Computed values

rhombohedral Ba3La3YO9 [R3]
functional: r²SCAN+D3(BJ)
remark: doubtful: it includes the strain energy of another functional's geometry
mixing enthalpy with respect to R3 Ba3Y4O9 and R3 Ba3La4O9: 18.35 meV per atom